rev-vdW-DF2 predicts that graphene-supported Ag_5 cluster (most stable configuration found, no reaction with the surface) (remark: the same calculation in r2SCAN+rVV10 missed its lab check; the program warned about an electronic state) has an average adatom–adatom binding energy per atom of the cluster, isolated-adatom reference (positive = attractive) of 1.23 eV, a ΔE for detaching one adatom to infinite separation on the surface of 1.56 eV, an energy per atom above the bulk-metal reference of 1.35 eV, a binding energy per atom relative to free atoms (positive = bound) of 1.42 eV and an E_3 + E_2 − EN (adsorbed clusters, N the total number of atoms) of 1.58 eV.

HSE06 on r2SCAN geometries predicts that an In atom (bonded to 6 O; 3.46 Å from the defect) at interstitial H (charge +1; as a hydroxyl; nearest metals In at 2.6 Å, In at 2.6 Å, In at 2.6 Å, In at 3.1 Å and In at 3.5 Å) in amorphous form of In2O3 (remark: such values missed their lab check, which had only other elements; a learned potential made the glass) has a ¹¹⁵In nuclear quadrupole coupling constant (C_Q) of -215 MHz.

LAK gives Zr2InN (P63/mmc) (r2SCAN structure) a (ρ₀λ)_a, constant mean free path of 17.7 ×10⁻¹⁶ Ω m², a ρ₀λ product along c (constant mean free path approximation) of 16.4 ×10⁻¹⁶ Ω m² and a resistivity × mean free path (constant MFP, based on direction-averaged conductivity) of 17.3 ×10⁻¹⁶ Ω m².

B2GP-PLYP-D3(BJ)//ωB97X-D3(BJ) predicts that the reaction Ge(O)H2(g) + e⁻ → GeH2⁺(g, loosely bound complex) + O(g) + 2e⁻ (remark: not checked against measurements) has a thermochemical threshold at 0 K of 13.36 eV.

DFT (PBEsol) predicts that a Cu monomer on Mo(110) (remark: the same calculation in r2SCAN+rVV10 missed its lab check on barriers) has a surface migration energy by the hopping mechanism, easiest direction of 0.268 eV.

r2SCAN meta-GGA gives a free-standing 2.14 nm diameter [100] nanowire of Ni-Al compound NiAl (Pm-3m) (Al44Ni44 per period, 88 atoms in total) (remark: not checked against measurements) an energy per atom relative to the bulk crystal at 0 K of 0.306 eV/atom and an excess energy normalized by the nominal surface area at 0 K of 2.24 J m⁻².

scalar-relativistic LDA gives the Pd–Hf pair (neutral atoms, isolated) (lowest state found, referenced to the free atoms) (remark: not checked against measurements; lacks spin-orbit coupling, which matters here) a pair interaction energy at an interatomic distance of 1.8 Å of -0.943 eV, a pair interaction energy at an interatomic distance of 2 Å of -3.746 eV and a pair interaction energy at an interatomic distance of 2.2 Å of -4.432 eV.

r2SCAN meta-GGA predicts that a W substitutional on Ga in CuAu-ordered AlAs2Ga (alloy with ordered site occupancies) (remark: this charge state isn't settled) has a net atomic charge of W from Bader analysis, defect charge state 0 of 0.88 e and a net atomic charge of W from Bader analysis, defect charge state -1 of 0.75 e.

DFT (PBEsol) predicts that the band of the Si-H stretch of SiH3 bonded to N (2 modes per cell) at the reacting site after the step N-H* + SiH3(NiPr2) → N-SiH3* + HNiPr2 on β-Si3N4(0001) surface terminated with 6.0 NH2 and 6.0 NH per nm² (slab model with a cell area of 1.5 nm²) (remark: not checked against measurements; the product may have lower forms; rough, from few k-points) has an in-plane IR intensity per cell (x + y) of 210 km/mol.

harmonic transition-state theory on optB88-vdW//rev-vdW-DF2 predicts that the *Si(CH3)2(OC(CH3)(CHC(CH3)(O))) → *acac + *Si(CH3)2 step on nickel (111) (acac: acetylacetonate) (remark: the same calculation in rev-vdW-DF2 missed its lab check on barriers) has a log10 k_fwd (s⁻¹) at 200 °C of 6.9, a log10 k_fwd (s⁻¹) at 300 °C of 8.0, a log10 k_fwd (s⁻¹) at 400 °C of 8.8 and a log10 of the reverse rate constant in s⁻¹ at 300 °C, per site at unit coverages of 10.2.

HSE06 on r2SCAN geometries gives an In atom (neighbours O at 2.06, 2.07, 2.09, 2.33 and 2.40 Å; nearest metal Ga at 3.06 Å; 2.02 Å from the defect) at an O vacancy (charge +1; the missing O was bonded to 1 In and 2 Ga; nearest metals Ga at 1.8 Å, Ga at 1.9 Å, In at 2.0 Å, Ga at 3.0 Å and Ga at 3.3 Å) in amorphous In-Ga-O with In:Ga = 1:2 (remark: not checked against measurements; a learned potential made the glass; this method's Ga and In couplings were 30 to 70% too small in two measured radicals; the isotropic part lacks core polarization; this form is never the stable one in HSE06) a ¹¹⁵In Fermi contact hyperfine coupling of 869 MHz, a principal ¹¹⁵In hyperfine coupling constant of least magnitude of 841 MHz, a ¹¹⁵In hyperfine interaction along the principal axis of second-strongest coupling of 845 MHz and a largest-magnitude principal value of the ¹¹⁵In hyperfine tensor of 920 MHz.

HSE06 on r2SCAN geometries predicts that an H atom (neighbours Zn at 1.78 Å (which has 4 O); nearest O at 2.42 and 2.59 Å) with the most spin in its sphere at interstitial H (charge 0; as H on metal; nearest metals Zn at 1.8 Å, Zn at 2.7 Å, Ga at 3.0 Å, Ga at 3.3 Å and Ga at 3.3 Å) in amorphous form of InGaZnO4 (remark: a learned potential made the glass; this form is never the stable one in HSE06) has an isotropic part of the ¹H hyperfine tensor of 1172 MHz, a principal ¹H hyperfine coupling constant of least magnitude of 1170 MHz, an intermediate-magnitude principal value of the ¹H hyperfine tensor of 1173 MHz and a principal hyperfine parameter Aii of ¹H (largest in magnitude) of 1174 MHz.

ωB97M-V/SMD//B3LYP-D4 with no outer waters gives aqueous [WF6(OH)]⁻ (capped octahedral, singlet) an intrinsic atomic orbital (IAO) charge of the W atom of 2.49 e, a mean IAO charge of the coordinated fluorine atoms of -0.53 e, an IAO partial charge of the OH ligand of -0.28 e and an IAO partial charge of the most positively charged hydrogen atom of 0.431 e.

r2SCAN+rVV10 predicts that iPrCpH adsorbed on α-cristobalite SiO2(101) with 4.9 single silanols per nm² (non-dissociative adsorption, θ = 0.61 nm⁻²) has an E_def(surface) of 0.14 eV, a deformation energy of the adsorbate of 0.01 eV, an interaction term of the adsorption energy, with adsorbate and surface in their deformed geometries of -0.93 eV and a ΔEc,nl on adsorption (nonlocal dispersion term) of -0.37 eV.

r2SCAN meta-GGA predicts that the Σ9 (111)/(-1-15)[1-10] asymmetric tilt grain boundary in rock-salt TaC (remark: not checked against measurements) has an EGB of 2.046 J m⁻² and an excess volume per area, ΔV/A of 0.33 angstrom.

ωB97M-V without VV10//ωB97X-D3(BJ) predicts that gaseous S(OH)2 (name: dihydroxosulfur) (remark: not checked against measurements) has an isotropic static electronic polarizability of 4.85 Å³.

ωB97M-V//ωB97X-D3(BJ) gives gaseous SnF4(OH2) (name: aquatetrafluorotin) (remark: DFT may falsely share the charge between the ion's pieces) an adiabatic minus vertical energy of the cation (relaxed cation is a loose complex of fragments) of -1.91 eV.

B2GP-PLYP-D3(BJ)//ωB97X-D3(BJ) predicts that the gas-phase dissociation BrF2 → BrF + F (remark: not checked against measurements) has a bond dissociation energy (BDE) at 0 K of 1.26 eV.

optB88-vdW//r2SCAN+rVV10 gives the reaction HfCp(NMe2)3 → C11H22HfN3* + H* (by C-H scission; HfCp(NMe2)3 = (cyclopentadienyl)tris(dimethylamido)hafnium) at a full inhibitor layer of benzenethiol (bound by PhSH → C6H5S* + ½ H2; 5.4 per nm²), less one molecule per cell, on clean Cu(111) (1.48 nm² periodic slab model) (remark: not checked against measurements; a higher saddle may lie on the way; a surface atom is drawn up, over an unknown barrier; an unconfirmed saddle) a ΔE‡ relative to the separated reactants of 1.91 eV, an energy barrier with respect to the adsorbed state of 2.78 eV and a transition-state energy difference between the inhibited and uninhibited surfaces (inhibited − uninhibited, each at its best site) of 2.44 eV.

PBE0-D3(BJ) gives the gas-phase reaction Ir(acac)(CO)2 + NH3 → Ir(NH2)(CO)2 + Hacac (acac: acetylacetonato) (remark: not checked against measurements) a reaction enthalpy ΔHr at T = 298 K of 125.1 kJ mol⁻¹ and a reaction entropy at a temperature of 298 K and a pressure of 1 bar of 53 J/(mol K).

PBE0-D3(BJ)/SMD//B3LYP-D4 predicts that the aq. reaction producing H2O + SiH(SiH3)2(OSiH3) from H2O2 + SiH(SiH3)3 (purely implicit solvation in pure water, undissociated molecules at 1 M) (remark: checked against only a few measurements) has a change in Gibbs energy on reaction at 25 °C of -451.6 kJ mol⁻¹.

ωB97X-D3(BJ) gives gaseous SnCl2I (name: dichloroiodotin) a harmonic vibrational wavenumber (mode 1 of 6, in increasing order) of 71 cm^-1, a harmonic vibrational wavenumber (mode 2 of 6, in increasing order) of 90 cm^-1, a harmonic vibrational wavenumber (mode 3 of 6, in increasing order) of 114 cm^-1, a harmonic vibrational wavenumber (mode 4 of 6, in increasing order) of 217 cm^-1, a harmonic vibrational wavenumber (mode 5 of 6, in increasing order) of 374 cm^-1 and a harmonic vibrational wavenumber (mode 6 of 6, in increasing order) of 380 cm^-1.

r2SCAN-D4//ωB97X-D3(BJ) predicts that the dissociative attachment process e + PdF3 → F⁻ + PdF2 in the gas phase (remark: not checked against measurements; a ground state's spin is unsure) has a thermochemical threshold at 0 K of -0.90 eV.

r2SCAN meta-GGA gives an O atom (bonded to 1 In and 3 Zn; 2.96 Å from the defect) at an O vacancy holding one H (charge +1; as H on metal; the missing O was bonded to 4 In; nearest metals In at 1.9 Å, In at 2.3 Å, In at 2.3 Å, In at 2.4 Å and In at 3.8 Å) in amorphous In-Ga-Zn oxide (In:Ga:Zn = 5:1:6) (remark: not checked against measurements; a learned potential made the glass; without the cell's charged background, about 0.2 eV higher per unit of positive charge; with the core hole its sign may differ) an initial-state ΔBE(O 1s) vs. the O mean in the defect-free film of 0.52 eV and a defect-induced initial-state shift in the O 1s binding energy of the same atom of 0.10 eV.